crystal	system	theory	remark	r_min(Al–N) measured from the solute [Å]	r_min(Al–Mo) measured from the solute [Å]	Al solute charge from Bader analysis [e]	atomic magnetic moment of the Al solute, Hirshfeld partitioning [μ_B]	Voronoi cell volume of the Al solute [Å^3]
Al occupying Si sites at the coincidence-lattice interface of tetragonal MoSi2(110) against N-terminated TiN(111)	lowest-energy site, one solute atom per 0.71 nm², 4:9 surface unit cell match, twist angle 0.1°, TiN strain 0.9% and 0.6%	r2SCAN meta-GGA	an idealized interface, with no sites tried inside the TiN	1.93	2.54	2.17	0.00	12.9